Within BEEF-vdW, a neutral In antisite on the Sn site in Sn₄In₂PdSr₂ (space group I4/mmm, #139) (cell size N_atoms = 36) is found to have a N(E) within ~0.4 eV of EF of 0.480 states/eV per atom.
Ba8Mg (space group I4/mmm) was studied in r2SCAN meta-GGA, where its N(E) within ~0.4 eV of EF equals 1.375 states/eV per atom.
A neutral Ga antisite on the Zn site (site 2 of 2) in GaZn₂Ir₄Mg (space group P4/mmm, #123) (cell size N_atoms = 32) was studied in TM, where its N(E) within ~0.4 eV of EF equals 0.495 states/eV per atom.
Substitutional Al on the Ge site (site 7 of 7) in SnGe₇ (space group Imm2, #44) (1/28 substitution) was studied in r2SCAN meta-GGA, where its N(E) within ~0.4 eV of EF equals 0.114 states/eV per atom.
Within r²SCAN+SOC, Sb substituting for As (4-fold site) in BaCo6As4 (space group I4/mmm) (1 in 16) is found to have a N(E) within ~0.4 eV of EF of 0.634 states/eV per atom.
AgSc₃Cd₂ (space group P4/mmm, #123) was studied in OFR2, where its N(E) within ~0.4 eV of EF equals 0.909 states/eV per atom.
Ni substituting for Co in ZrIrCo4 (space group F-43m) (1 in 16) was studied in OFR2, where its N(E) within ~0.4 eV of EF equals 1.187 states/eV per atom, its spin polarisation of the electronic states near the Fermi level equals -59.04 %, its total magnetization of the cell equals 23.74 Bohr magnetons and its largest on-site spin moment equals 1.556 Bohr magnetons.
Within optB88-vdW, a neutral O interstitial defect in ZrY₂N₃ (space group I4/mmm, #139) (cell size N_atoms = 30) is found to have a N(E) within ~0.4 eV of EF of 0.143 states/eV per atom.
The neutral Si vacancy (9-fold site) in Ru₂Zr₃Si₄ (space group C2/m, #12) (cell size N_atoms = 27) was studied in DFT (PBEsol), where its N(E) within ~0.4 eV of EF equals 0.546 states/eV per atom.
Nb substituting for Ta in La2TaIr3Si4 (space group P-4m2) (1 in 4) was studied in r2SCAN meta-GGA, where its N(E) within ~0.4 eV of EF equals 0.555 states/eV per atom.
Within DFT (PBEsol), InPd₂Hf (space group P4/mmm, #123) (biaxially strained by +1.6% in the ordered crystal's own (001) plane) is found to have a N(E) within ~0.4 eV of EF of 0.543 states/eV per atom.
Within r²SCAN+D3(BJ), a neutral B interstitial defect in Zn₁₀Cu₂Sc (space group P1̄, #2) (cell size N_atoms = 26) is found to have a N(E) within ~0.4 eV of EF of 0.236 states/eV per atom.
Substitutional Bi on the As site in Cu₃AsS₄ (space group I4̄2m, #121) (1/4 substitution) was studied in HSE06 hybrid DFT, where its N(E) within ~0.4 eV of EF equals 0.145 states/eV per atom.
A neutral Mg-on-Au antisite in MgScAu2 (space group Fm-3m) (64-atom cell) was studied in HSE06 hybrid DFT, where its N(E) within ~0.4 eV of EF equals 0.435 states/eV per atom.
Within r²SCAN+D3(BJ), substitutional In on the Pt site (next to 6 Se) in PtSeTe (space group C2/m, #12) (8.33% In-doped) is found to have a N(E) within ~0.4 eV of EF of 0.264 states/eV per atom.
Within HSE06 hybrid DFT, a neutral Ga antisite on the La site in GaNi₃La₂Ge₄ (space group P4̄m2, #115) (cell size N_atoms = 30) is found to have a N(E) within ~0.4 eV of EF of 0.323 states/eV per atom.
Within HSEsol, substitutional Mg on the Cu site in theta-CuAl₂ (6.25% Mg-doped) (remark: doubtful: the k-mesh, or the interpolation on it, may be too coarse) is found to have a N(E) within ~0.4 eV of EF of 0.286 states/eV per atom.
A neutral N vacancy (next to 3 Mo and 3 V) in TiV2MoN4 (space group P3m1) (32-atom cell) was studied in HSE06 hybrid DFT, where its N(E) within ~0.4 eV of EF equals 0.347 states/eV per atom.
Within HSE03, substitutional Zn on the Al site in AlCu₂Ni (space group P4/mmm, #123) (25% Zn-doped) is found to have a N(E) within ~0.4 eV of EF of 0.311 states/eV per atom.
ZnCd₇O₈ (space group P4/mmm, #123) was studied in r2SCAN meta-GGA (remark: doubtful: the average over energy may be far from the value at the Fermi level itself, and can even change the other way), where its N(E) within ~0.4 eV of EF equals 0.162 states/eV per atom.
Within r²SCAN+SOC, substitutional C on the N site in Nb₈N (space group P4₂/mnm, #136) (1/4 substitution) is found to have a N(E) within ~0.4 eV of EF of 0.898 states/eV per atom.
Within DFT (PBEsol), substitutional Sb on the Co site in FeCo₂Si (space group Fm3̄m, #225) (1/16 substitution) is found to have a N(E) within ~0.4 eV of EF of 1.096 states/eV per atom, a spin polarisation of the electronic states near the Fermi level of -65.82 % and a largest on-site spin moment of 2.697 Bohr magnetons.
Within r²SCAN+SOC, substitutional Sn on the Mg site (next to 4 Mg and 4 Zr) in RhZrMg₂ (space group F4̄3m, #216) (1/16 substitution) is found to have a N(E) within ~0.4 eV of EF of 0.726 states/eV per atom.
Substitutional In on the Au site in A15 AuZr₃ (1/8 substitution) was studied in r2SCAN meta-GGA, where its N(E) within ~0.4 eV of EF equals 0.907 states/eV per atom.
Within HSE06 hybrid DFT, the neutral Ta vacancy (next to 4 Mo and 10 Ta) in MoTa₃ (space group P4/nmm, #129) (cell size N_atoms = 32) is found to have a N(E) within ~0.4 eV of EF of 0.920 states/eV per atom.
Within r2SCAN meta-GGA, Hf substituting for Zr (site 3 of 3) in Zr3TaWC5 (space group R3m) (1 in 12) is found to have a N(E) within ~0.4 eV of EF of 0.207 states/eV per atom.
Within TM, Ir₉Ti₂Sc (space group P4/mmm, #123) is found to have a N(E) within ~0.4 eV of EF of 0.839 states/eV per atom.
Within DFT-LDA, substitutional Ni on the Cr site in A15 RhCr₃ (space group Pm3̄n, #223) (1/24 substitution) is found to have a N(E) within ~0.4 eV of EF of 1.341 states/eV per atom.
Within r2SCAN meta-GGA, FeTaTiHf (space group Fmmm, #69) is found to have a N(E) within ~0.4 eV of EF of 1.004 states/eV per atom, a spin polarisation of the electronic states near the Fermi level of -6.27 %, a largest on-site spin moment of 1.371 Bohr magnetons and an energy of mixing ΔE_mix (reference states: Ti₂TaFe and Hf₂TaFe, both in space group I4/mmm) of 12.30 meV atom⁻¹.
A neutral C interstitial in Fe3Pt4PdNi4 (space group Pm) (24-atom cell) was studied in r2SCAN meta-GGA, where its N(E) within ~0.4 eV of EF equals 0.661 states/eV per atom, its spin polarisation of the electronic states near the Fermi level equals -54.75 %, its total magnetization of the cell equals 28.55 Bohr magnetons and its largest on-site spin moment equals 3.450 Bohr magnetons.
Ga substituting for In in Pt9ZnIn2 (space group P4/mmm) (1 in 4) was studied in MS1, where its N(E) within ~0.4 eV of EF equals 0.660 states/eV per atom.
Within r2SCAN meta-GGA, a neutral Fe antisite on the Ge site in Fe₂La₂GeSi (space group P4mm, #99) (cell size N_atoms = 24) (remark: doubtful: the cells may be in different spin or electronic states, so their differences needn't come from the stated change) is found to have a N(E) within ~0.4 eV of EF of 0.844 states/eV per atom and a total magnetization of the cell of 22.11 Bohr magnetons.